ordered Hf0.5Zr0.5O2 (Pc), interstitial O, polar orthorhombic phase, Hf and Zr in alternate (001) planes, charge -1, spin 1/2, about C1 symmetry, nucleus: Zr with 8 O at 2.07 to 2.51 Å, 2.11 Å from the atom with the most spin
functional: HSE06
remark: this charge is never the stable one; the isotropic part lacks core polarization
⁹¹Zr anisotropic hyperfine coupling constant b (A∥ = a + 2b): -0.82 MHz

bare W(110) vs. a-SiO2 (4.1 OH/nm²), initial uptake of tetrakis(dimethylamido)zirconium after the inhibitor acetylacetone (enol) (100 Pa; a full layer wherever it stays), precursor gas at 10 Pa
functional: transition-state theory on optB88-vdW//r2SCAN+rVV10 (no better than guessing on published processes)
remark: r2SCAN+rVV10 missed its lab check on sticking probabilities; first steps on ideal surfaces, not a film's selectivity; one patch of a glass that a learned potential made; the slab has a lower form; this approach missed its lab check on selectivity; uptake on SiO2 may be too high; uptake on W(110) may be too high
log10 of the uptake selectivity for W(110) over SiO2 (ratio of rates) at 150 °C: -22.6
log10 of the uptake selectivity for W(110) over SiO2 (ratio of rates) at 250 °C: -20.4
log10 of the uptake selectivity for W(110) over SiO2 (ratio of rates) at 350 °C: -18.9

amorphous In-Ga-O with In:Ga = 1:1, Ga atom (bonded to 4 O; 2.80 Å from the defect) at interstitial H (charge +1; as a hydroxyl; nearest metals In at 2.7 Å, Ga at 2.7 Å, In at 2.7 Å, Ga at 2.8 Å and In at 2.9 Å)
functional: LAK on r2SCAN geometries
remark: such values missed their lab check; a learned potential made the glass; includes a lasting rearrangement of the glass
C_Q (e²qQ/h) of ⁷¹Ga: 6.7 MHz

clean Ru(0001), reaction C6H6 → C6H5* + H* (by C-H scission), slab cell with a surface area of 1.01 nm²
functional: r2SCAN+rVV10
net Bader charge of the reacting Ru atom at the TS: 0.10 e
net Bader charge of the reacting C atom at the TS: -0.23 e
net Bader charge of the reacting H atom at the TS: -0.05 e

alpha-Al2O3 (R-3c), P on O's site, net spin 0 μB at charge +1 and 1 μB at charge 0
functional: r2SCAN
remark: this method missed its lab check
transition level ε(+/0) measured from the VBM: 2.74 eV
donor ionization energy (+/0): 4.41 eV

Ge (Fd-3m), pure shear stress on the (001) plane in the [110] direction
functional: r2SCAN
Ge–Ge distance for the most elongated Ge–Ge neighbor pair under 0% shear strain: 2.460 Å
Ge–Ge distance for the most elongated Ge–Ge neighbor pair under 1.4% shear strain: 2.468 Å
Ge–Ge distance for the most elongated Ge–Ge neighbor pair under 3.5% shear strain: 2.481 Å
Ge–Ge distance for the most elongated Ge–Ge neighbor pair under 7% shear strain: 2.505 Å
Ge–Ge distance for the most elongated Ge–Ge neighbor pair under 10.5% shear strain: 2.530 Å
Ge–Ge distance for the most elongated Ge–Ge neighbor pair under 14% shear strain: 2.554 Å

substitutional Ru at the Ta site 4.0 Å below the Al-terminated Al3Ta(110) surface
functional: RPBE on rescaled rev-vdW-DF2 geometries
remark: the same calculation in rev-vdW-DF2 missed its lab check on pure metals
energy to replace one tantalum atom with ruthenium using the elemental solids as reservoirs: -0.03 eV

densified non-crystalline SiO2, one CO molecule, at the bottleneck of one simulation cell, within a ring of 9 Si and 9 O, centered 2.03 Å from the nearest atom of the unperturbed glass, shortest contact C···O 2.32 Å
functional: transition-state theory on r2SCAN+rVV10
remark: not checked against measurements; the glass is a bond-switching model; uncertain by an order of magnitude or more; a real film may be far more permeable
log10 of that cell's dilute-gas permeability in mol/(m s Pa) at 25 °C: -35.9
log10 of that cell's dilute-gas permeability in mol/(m s Pa) at 200 °C: -28.4
log10 of that cell's dilute-gas permeability in mol/(m s Pa) at 400 °C: -24.6
log10 of that cell's dilute-gas permeability in mol/(m s Pa) at 900 °C: -20.6

P63mc 4H-SiC with 2.08% Ge occupancy of the C sublattice (1.0×10²¹ cm⁻³), periodic neutral impurity centers of 3m symmetry, pseudo-cubic site with a first shell of 4 Si, pristine r2SCAN lattice vectors, non-SOC calculation
functional: HSE06 on r2SCAN geometries
remark: not checked against measurements
theoretical forbidden energy gap of the dopant-free host: 3.136 eV

BCl2(ads) → BCl(ads) + Cl(ads) on the W(110) surface
functional: rev-vdW-DF2
remark: not checked against measurements
reaction energy for separately adsorbed reactants and products: -1.19 eV

pristine RuAl (110) facet, Si atom (bonded to 2 H, and to 2 Ru of the surface) of intact adsorbed SiH2, 1.00 nm⁻² coverage
functional: PBEsol ΔSCF on r2SCAN+rVV10 geometries
remark: not checked against measurements; at best metastable, as a reacted form is lower
EB(Si 2p3/2) + Φ(adsorbate-free surface) − EB(Si 2p3/2 of Si bonded to 2 H in gas-phase SiH2): -4.80 eV

amorphous phase of In-Ga-Zn-O with 5:1:6 cation stoichiometry, In atom (bonded to 4 O; 2.20 Å from the defect) at an O vacancy (charge +2; the missing O was bonded to 2 In and 2 Zn; nearest metals In at 2.2 Å, Zn at 2.2 Å, Zn at 2.2 Å, In at 2.3 Å and Zn at 3.6 Å)
functional: HSE06 on r2SCAN geometries
remark: such values missed their lab check, which had only other elements; a learned potential made the glass; includes a lasting rearrangement of the glass
quadrupole coupling constant C_Q of ¹¹⁵In: -338 MHz

RhAl (Pm-3m), N trapped at a vacancy of Rh, N next to 4 Al and 1 Rh, including the vacancy's formation, N taken from N2 gas, removed Rh referred to the pure element
functional: r2SCAN+rVV10 on rescaled r2SCAN geometries
remark: not checked against measurements
energy of solution ΔE_sol (ZPE not included): 2.45 eV
ΔE_sol (with r2SCAN ZPE correction): 2.48 eV

Ruddlesden-Popper phase Sr2HfO4, (001) film at -2% biaxial strain, space group Pbca, the ideal Ruddlesden-Popper cell's axes a ≤ b, single domain at 0 K and fixed strain
functional: r2SCAN+rVV10 with PBEsol's Born charges and ε∞
remark: not checked against measurements
isotropic average of the static dielectric tensor: 23.7
static out-of-plane permittivity: 13.8
εa(0): 28.7
b-axis static k value: 28.7
static permittivity parallel to the c axis: 13.8

bond scission in SiH2Br2* yielding SiH2Br* + Br* on hexagonal MoSi2(10-11) terminated by Si atoms
functional: harmonic transition-state theory on RPBE//rev-vdW-DF2
remark: the surface itself rearranges; the saddle is mainly another motion than the bond's breaking; further bonds break past the saddle
log10 of the site-normalized backward rate constant in s⁻¹ at unit coverages, 300 °C: 5.5

Al(CH3)3Br adsorbed on the Al/Sc-terminated Al3Sc(111) surface
functional: r2SCAN+rVV10//rev-vdW-DF2
remark: the same calculation in rev-vdW-DF2 missed its lab check; an adsorbate has partly split
ΔE_form (ref. Al(s), HBr(g), CH4(g), H2(g)): -0.46 eV

monoclinic Ga2O3, substitutional Cu impurity at the Ga site, charge 0, spin 1, on the Ga site with 6 O at a mean 2.00 Å, about Cs symmetry, nucleus: O with 2 Ga at 1.83 Å and 1 Cu at 1.94 Å, 1.94 Å from the atom with the most spin
functional: HSE06
oxygen-17 hyperfine interaction tensor eigenvalue closest to zero: -29.3 MHz
¹⁷O principal hyperfine coupling constant (middle by magnitude): -29.6 MHz
largest-magnitude principal value of the ¹⁷O hyperfine tensor: -58.1 MHz
core correction A1c to the ¹⁷O Fermi-contact hyperfine coupling: 6.94 MHz

InGaZnO4 (amorphous, low density, 4.75 g/cm³), O atom (bonded to 1 In and 2 Zn at 1.92 to 2.05 Å), melt-quench model no. 6, without defects
functional: r2SCAN
remark: such values missed their lab check; a learned potential made the glass
C_Q(¹⁷O): 5.46 MHz
quadrupolar asymmetry parameter ηQ: 0.49

MoO(OH)I2 adsorbed on Mo(111)
functional: RPBE//rev-vdW-DF2
remark: the same calculation in rev-vdW-DF2 missed its lab check
ΔE_form (ref. Mo(s), HI(g), H2O(g), H2(g)): -5.90 eV

Cu2ZrIn (Fm-3m), at the r2SCAN equilibrium geometry
functional: r2SCAN + Boltzmann transport with a constant mean free path
remark: this method missed its lab check
normal Hall coefficient at 295 K (low field, negative for n-type conduction): -2.27 ×10⁻¹⁰ m³/C

gaseous Ru(iPrCp)⁻, triplet, anion of: (isopropylcyclopentadienyl)ruthenium
functional: ωB97X-D3(BJ)
remark: a ground state's spin is unsure
Hirshfeld charge of the ruthenium atom: -0.35 e
Hirshfeld charge on the isopropylcyclopentadienyl ligand: -0.65 e
Ru Hirshfeld spin population: 1.75
Hirshfeld spin population on the isopropylcyclopentadienyl ligand: 0.25

slab model of the tetragonal HfO2 (100) surface (P42/nmc, free-standing, 12 cation layers), indices defined for lattice constants 3.6, 3.6, 5.2 Å, nothing adsorbed
functional: r2SCAN+rVV10
remark: not checked against measurements; it may have no barrier to the lower form; only metastable
cation interlayer distance d_1,2, counted from the higher-vacuum-level face: 1.497 Å
cation interlayer distance d_2,3, counted from the higher-vacuum-level face: 1.957 Å
cation interlayer distance d_3,4, counted from the higher-vacuum-level face: 1.710 Å
cation interlayer distance d_4,5, counted from the higher-vacuum-level face: 1.853 Å
cation interlayer distance d_5,6, counted from the higher-vacuum-level face: 1.702 Å
cation interlayer distance d_6,7, counted from the higher-vacuum-level face: 1.912 Å

the gas-phase dissociation C5F10O → i-C3F7 + CF3CO, parent molecule: perfluoro(3-methyl-2-butanone)
functional: B2GP-PLYP-D3(BJ)//ωB97X-D3(BJ)
remark: not checked against measurements
bond dissociation energy at 0 K: 3.18 eV

entrance-channel complex of the gas-phase MoCl5 + SiH3NHSiH3 → Mo(N(SiH3)2)Cl4 + HCl reaction, doublet; second reactant: a molecular model of an imide bridge; surface modeled: silicon nitride
functional: ωB97X-D3(BJ)
r(Mo–Cl) of the scissile bond: 2.28 Å
Mayer bond index of the Mo-Cl bond that the reaction cleaves: 1.11
r(H–N) of the scissile bond: 1.02 Å
Mayer bond index of the H-N bond that the reaction cleaves: 0.88
distance between the Mo and N atoms that become bonded in the reaction: 2.29 Å
Mayer bond order (MBO) of the Mo–N bond created during the reaction: 0.42

gaseous ZnMe(NSi2H6), NSi2H6: disilylamido
functional: PBE0-D3(BJ)
electric dipole moment: 1.73 D
E_HOMO: -7.31 eV
theoretical H-L gap: 6.55 eV
ZPE: 240.5 kJ/mol
S°(298 K): 415 J/(mol K)
harmonic wavenumber of the strongest infrared band: 951 cm^-1

Y–O bond cleavage in Y(OH)2(H2O)-OY(OH)2(H2O) (a cluster model of Y2O3) by HF in aqueous solution, 3 additional explicit H₂O, etchant at 1 mol L⁻¹, path starting with binding of the new group at the metal center
functional: PBE0-D3(BJ)/SMD//B3LYP-D4
remark: this method missed its lab check; includes the metal's uptake of water; the metal may hold too few waters; forms with a further bridge, which can be much lower, were left out
free energy of the pre-reaction complex with respect to the isolated reactants at 25 °C: -83.1 kJ/mol
activation free energy from the separated reactants to the first transition state (Y–F bond formation) at 25 °C: -64.5 kJ/mol
ΔG of the intermediate vs. separated reactants (bond intact, new ligand other than H2O on the metal, 25 °C): -102.6 kJ/mol
ΔG‡(TS2) with respect to the separated reactants for Y–O bond scission at 25 °C: -74.8 kJ/mol
free energy of the product complex with respect to the isolated reactants at 25 °C: -86.9 kJ/mol

amorphous phase of In-Ga-Zn-O with 1:1:4 cation stoichiometry, O atom (neighbours Zn at 1.93 Å (which has 2 O), Zn at 2.05 Å (4 O), In at 2.14 Å (5 O), In at 2.15 Å (5 O); 3.14 Å from the defect) at an O vacancy (charge 0; the missing O was bonded to 1 In and 3 Zn; nearest metals Zn at 1.5 Å, Zn at 1.7 Å, Zn at 1.8 Å, In at 2.3 Å and Zn at 3.3 Å)
functional: HSE06 on r2SCAN geometries
remark: such values missed their lab check; a learned potential made the glass
C_Q(¹⁷O): -3.31 MHz
quadrupolar asymmetry parameter ηQ: 0.55

free-standing (111) slab of polar orthorhombic (Pca21) ZrO2 with 5 cation layers, polar c axis, coverage of 4 H2O per 46 Å² on each face
functional: one-shot HSE06 on r2SCAN+rVV10 orbitals and geometries
remark: not checked against measurements; some molecules are loosely bound and turn easily; sensitive to the arrangement of H; the k-mesh can miss a band edge
Eea relative to the bulk conduction-band edge (positively polarised face): 0.32 eV
E_vac − E_CBM(bulk) at the negative polar face: 3.40 eV

gas-phase dissociative ionization e⁻ + HfCl(NMe2)2 → Hf(NMe2)2⁺ + Cl + 2 e⁻
functional: PBE0-D3(BJ)//ωB97X-D3(BJ)
remark: not checked against measurements
0 K thermochemical threshold energy: 10.92 eV

gas-phase reaction Sn(CF3)Cl3 → SnCl3 + CF3
functional: a collision-limit estimate on r2SCAN-D4//PBE0-D3(BJ)
remark: not checked against measurements
upper limit of log10 k∞ (k∞ in s⁻¹) at 200 °C: -3.9
upper limit of log10 k∞ (k∞ in s⁻¹) at 300 °C: 0.2
upper limit of log10 k∞ (k∞ in s⁻¹) at 400 °C: 3.0

amorphous In-Ga-O with In:Ga = 3:1, 54 In atoms, melt-quench model no. 4, without defects
functional: r2SCAN
remark: such values missed their lab check, which had only other elements; a learned potential made the glass
absolute indium-115 quadrupolar coupling C_Q averaged over all indium atoms: 194 MHz
average absolute ¹¹⁵In NQCC (C_Q) across the 20 sites bonded to 5 O atoms: 235 MHz
average absolute ¹¹⁵In NQCC (C_Q) across the 33 sites bonded to 6 O atoms: 166 MHz

a 2-atom Bi cluster on Si(100)-(2×1), with one H on each dimer atom, lowest form found, unreacted with the surface
functional: HSE06+D3(BJ)//r2SCAN+rVV10
remark: the same calculation in r2SCAN+rVV10 missed its lab check
Eb = (E_slab + n E_atom − E_cluster/slab)/n: 1.45 eV